Simulation summary

| formula | symmetry | case | functional | remark | result |
|---|---|---|---|---|---|
| Ag (elemental silver) | Fm-3m | halfway point of 1/6[11-2] slip on the (111) plane, in a short simulation cell | r²SCAN | not checked against measurements | GSFE 101 mJ/m² |
| Mo (molybdenum) | Im-3m | halfway point of 1/2[1-11] slip on the (110) plane, in a short simulation cell | RPBE on r²SCAN geometries | not checked against measurements | GSFE 1377 mJ/m² |
| (111) γ-surface point halfway along 1/6[11-2] in a random fcc Ir0.667Ru0.333 alloy | - | in the absence of segregation | r²SCAN | not checked against measurements | generalized stacking fault energy (GSFE) 738 mJ/m² |
| body-centered cubic Mo0.5Ti0.5 random alloy midway through 1/2[1-11] slip on the (110) plane | - | in the absence of segregation | PBEsol on r²SCAN geometries | not checked against measurements | generalized stacking fault energy (GSFE) 873 mJ/m² |
| the midpoint of the slip by 1/6[11-2] on (111) in a random fcc Al0.667Zn0.333 alloy | - | without segregation | r²SCAN | not checked against measurements | generalized stacking fault energy (GSFE) 181 mJ/m² |
| (111) γ-surface point halfway along 1/6[11-2] in a random fcc Cu0.917Pd0.083 alloy | - | in the absence of segregation | PBEsol on r²SCAN geometries | not checked against measurements | generalized stacking fault energy (GSFE) 187 mJ/m² |
| the midpoint of the slip by 1/6[11-2] on (111) in a random fcc Cu0.833Zn0.167 alloy | - | without segregation | RPBE on r²SCAN geometries | not checked against measurements | generalized stacking fault energy (GSFE) 127 mJ/m² |
| Ir | Fm-3m | midpoint of the slip by 1/6[11-2] on (111), in a short supercell | r²SCAN | not checked against measurements | GSFE 709 mJ/m² |